{"formula": "calomel (HgCl)", "xc": "r²SCAN+rVV10", "E_form [eV atom⁻¹]": -0.74, "lab value": "formation enthalpy -132.6 kJ/mol (tetragonal, 298 K)"}